DFT results

Be3CdS3Se (space group Pmm2, no. 25) by r2SCAN meta-GGA → Θ_D (elastic) 436.9 K
LaAg3Sb2 (space group P-3m1), +1.12% shear strain between [1-100] and [11-20] by SOGGA → E_strained − E_unstrained 0.370 meV/atom, shear stress σ_s 0.491 GPa
Ag2CuGeSe4 (space group I-4, no. 82) by r2SCAN meta-GGA → mean atomic volume 24.0 A^3/atom
Mo-Ni compound Mo5Ni2 (space group C2/m, no. 12), at 9 GPa by HISS → calculated band gap 0.00 eV
Co-Ni-In compound CoNi5In2 (space group I4/mmm, no. 139) by HISS (remark: doubtful: the cell isn't fully relaxed) → aggregate shear-wave velocity V_S 2.199 km s⁻¹, Θ_D (elastic) 302.1 K
Ni7Al (space group I4/mmm) by vdW-DF (remark: doubtful: it includes the strain energy of another functional's geometry) → formation energy per atom -0.16 eV per atom
Ca2PtRhSi2 (space group P21/m), +1.5% biaxial strain in the (001) plane, other dimensions held by r2SCAN meta-GGA → average nearest-neighbor distance 2.641 angstrom, shortest Pt–X distance (X in the first shell) 2.470 angstrom, maximum distance from Pt to its first-shell neighbors 3.191 angstrom
C2GeSi7 (space group Imm2, no. 44), at 3 GPa by DFT (PBEsol) → DOS near E_F (about ±0.2 eV) 0.231 states/eV per atom